DFT results

CCSD(T)//ωB97X-D3(BJ) predicts that the gas-phase dissociative electron attachment e⁻ + BMe3(NCMe) → BMe2(NCMe)⁻ + CH3 (NCMe: acetonitrile) (remark: not checked against measurements) has a thermochemical onset at 0 K of 1.86 eV.
ωB97M-V//ωB97X-D3(BJ) gives the gas-phase dissociative electron attachment e⁻ + ZnEt(NiPr2) → Zn(NiPr2) + C2H5⁻ (remark: not checked against measurements) a thermochemical onset at 0 K of 3.28 eV.
B2GP-PLYP-D3(BJ)//ωB97X-D3(BJ) predicts that the gas-phase dissociative electron attachment e⁻ + SnMeCl2 → SnMeCl⁻ + Cl (remark: not checked against measurements) has a thermochemical onset at 0 K of 1.29 eV.
r²SCAN-D4//ωB97X-D3(BJ) gives dissociative electron attachment to gas-phase HfCl2Br2 yielding Br⁻ and HfCl2Br (remark: not checked against measurements) a thermochemical onset at 0 K of 1.24 eV.
ωB97M-V//ωB97X-D3(BJ) predicts that the gas-phase ion-pair formation e⁻ + GaH(OH) → Ga(OH)⁺ + H⁻ + e⁻ (remark: not checked against measurements) has a thermochemical onset at 0 K of 9.86 eV.
r²SCAN-D4//ωB97X-D3(BJ) gives the reaction Rh(CO)(NO)(g) + e⁻ → Rh(NO)⁺(g) + CO(g) + 2e⁻ (remark: not checked against measurements) a thermochemical onset at 0 K of 10.42 eV.
ωB97M-V//ωB97X-D3(BJ) gives the gas-phase ion-pair formation e⁻ + GaH2(NEtMe) → GaH(NEtMe)⁺ + H⁻ + e⁻ (remark: not checked against measurements) a thermochemical onset at 0 K of 8.97 eV.
CCSD(T)//ωB97X-D3(BJ) predicts that the electron-impact fragmentation of SnH2I gas into the cation SnHI⁺ and the atomic anion H⁻ (remark: not checked against measurements) has a thermochemical onset at 0 K of 9.59 eV.